Simulation summary

With DFT (r2SCAN), we obtain for SrPt2In2 (P21/m, monoclinic) a density of states within about 0.4 eV of the Fermi energy of 0.449 states/eV per atom.
With DFT (r2SCAN), we obtain for Pb_In (site 2 of 2) in ordered In0.75Al0.25As (R-3m, rhombohedral) (substitution level 1/12) a density of states within about 0.4 eV of the Fermi energy of 0.445 states/eV per atom.
With r2SCAN-L, we obtain for a neutral C vacancy (site 3 of 4) in Hf5TiC6 (P4/mmm) (48-atom cell) a density of states within about 0.4 eV of the Fermi energy of 0.179 states/eV per atom.
With DFT (r2SCAN), we obtain for neutral V_Al (site 3 of 3) in NbNi4Al5 (P4/mmm, tetragonal) (40-atom supercell) a density of states within about 0.4 eV of the Fermi energy of 0.459 states/eV per atom.
Calculations on Ta2Ti3Pt3 (Cmmm, orthorhombic) with hybrid DFT (HSE06) yield a density of states within about 0.4 eV of the Fermi energy of 0.717 states/eV per atom.
Calculations on Ga_In in PtIn2 (Fm-3m, cubic) (substitution level 1/16) with r2SCAN-L yield a density of states within about 0.4 eV of the Fermi energy of 0.414 states/eV per atom.
With DFT (PBEsol), we obtain for a neutral Ru vacancy in LaRu2Ga3 (P6/mmm) (36-atom cell) a density of states within about 0.4 eV of the Fermi energy of 0.803 states/eV per atom.
Calculations on neutral V_Ni (11-fold site) in Pd3Ni3Ag2Sn4 (P2/m, monoclinic) (24-atom supercell) with HISS yield a density of states within about 0.4 eV of the Fermi energy of 0.247 states/eV per atom.
Calculations on Li_Ga in ordered SrGa0.5Al3.5 (P-4m2, tetragonal) (substitution level 1/4) with hybrid DFT (HSE06) yield a density of states within about 0.4 eV of the Fermi energy of 0.207 states/eV per atom.
Calculations on Hf_Ti (next to 7 Al and 7 Ti) in Ti3Al2 (R-3m, rhombohedral) (substitution level 1/21) with DFT (PBEsol) yield a density of states within about 0.4 eV of the Fermi energy of 0.945 states/eV per atom, a spin polarization ratio near the Fermi energy of -0.65 %, a total spin magnetic moment of the cell of 4.907 μB and a max. atomic spin moment ms of 0.393 μB.
With r2SCAN+SOC, we obtain for Al_Hf in hexagonal hafnium diboride (25% Al substitution) a density of states within about 0.4 eV of the Fermi energy of 0.109 states/eV per atom.
With GFN1-xTB (tight binding), we obtain for Al_Ge (site 1 of 5) in Ge7C (Pmm2, orthorhombic) (substitution level 1/56) a density of states within about 0.4 eV of the Fermi energy of 0.132 states/eV per atom.
With HSE06+D3(BJ), we obtain for neutral V_Sn (site 1 of 3) in ZrSn3S7Te (P3m1, trigonal) (36-atom supercell) a density of states within about 0.4 eV of the Fermi energy of 0.021 states/eV per atom.
Calculations on FrAlGe (P4/nmm, tetragonal) with DFT (r2SCAN) (remark: doubtful) yield a density of states within about 0.4 eV of the Fermi energy of 0.142 states/eV per atom.
With r2SCAN-L, we obtain for CaRuRhC2 (I-4m2) a density of states within about 0.4 eV of the Fermi energy of 0.355 states/eV per atom.
Calculations on Rh substituting for Pt in Pt2Si3 (P63/mmc) (6.25% Rh) with HISS yield a density of states within about 0.4 eV of the Fermi energy of 0.214 states/eV per atom.
With DFT (r2SCAN), we obtain for Ta6SbAs8P3 (Cm, monoclinic) (distant dopant pair) a density of states within about 0.4 eV of the Fermi energy of 0.134 states/eV per atom.
Calculations on P substituting for As in Ba2Pt6GeAs (R-3m) (1 in 4) with hybrid DFT (HSE06) yield a density of states within about 0.4 eV of the Fermi energy of 0.282 states/eV per atom.
Calculations on Hf3Ru3Ge2Si (P-62m, hexagonal) with r2SCAN+SOC yield a density of states within about 0.4 eV of the Fermi energy of 0.401 states/eV per atom.
Calculations on NiSi (Pmmn) with HISS yield a density of states within about 0.4 eV of the Fermi energy of 0.187 states/eV per atom.
With DFT (PBEsol), we obtain for YFe4As2 (P42/mnm, tetragonal) a density of states within about 0.4 eV of the Fermi energy of 1.059 states/eV per atom, a spin polarization ratio near the Fermi energy of -11.36 % and a max. atomic spin moment ms of 0.667 μB.
With r2SCAN+SOC, we obtain for neutral V_S (site 1 of 2) in BaHf4S8 (R-3m, rhombohedral) (26-atom supercell) a density of states within about 0.4 eV of the Fermi energy of 0.410 states/eV per atom.
With r2SCAN+SOC, we obtain for neutral Mo_Ta in ordered Ta0.5Nb0.5Mo2P3 (P-6m2, hexagonal) (48-atom supercell) a density of states within about 0.4 eV of the Fermi energy of 0.418 states/eV per atom.
Calculations on Zr8C3N2 (C2/m) with DFT (r2SCAN) yield a density of states within about 0.4 eV of the Fermi energy of 0.392 states/eV per atom.
Calculations on Hf2Mo4CN5 (C2, monoclinic) with DFT (r2SCAN) yield a density of states within about 0.4 eV of the Fermi energy of 0.357 states/eV per atom.
Calculations on a neutral O interstitial in TiNbV (P4/nmm) (24-atom cell) with hybrid DFT (HSE06) yield a density of states within about 0.4 eV of the Fermi energy of 0.925 states/eV per atom.
With DFT (r2SCAN), we obtain for Si_C (next to 5 Hf and 1 Mo) in Hf3MoC4 (P-1, triclinic) (substitution level 1/16) a density of states within about 0.4 eV of the Fermi energy of 0.326 states/eV per atom.
Calculations on neutral V_Au (8-fold site) in LaAu5Ga2Sn (P4/mmm, tetragonal) (36-atom supercell) with AM05 yield a density of states within about 0.4 eV of the Fermi energy of 0.397 states/eV per atom.
With HISS, we obtain for Sn_Al in Nb4AlC2 (Cmcm, orthorhombic) (substitution level 1/4) a density of states within about 0.4 eV of the Fermi energy of 0.317 states/eV per atom.
With hybrid DFT (HSE06), we obtain for neutral V_B in HfFe5B2 (Immm, orthorhombic) (24-atom supercell) a density of states within about 0.4 eV of the Fermi energy of 0.336 states/eV per atom, a spin polarization ratio near the Fermi energy of -11.79 %, a total spin magnetic moment of the cell of 35.84 μB and a max. atomic spin moment ms of 2.823 μB.
Calculations on Ba2Pd6SnSb (C2/m, monoclinic) with DFT (PBEsol) yield a density of states within about 0.4 eV of the Fermi energy of 0.450 states/eV per atom.
With HISS, we obtain for neutral V_O in Ti3IrO (I4/mcm, tetragonal) (30-atom supercell) a density of states within about 0.4 eV of the Fermi energy of 0.435 states/eV per atom.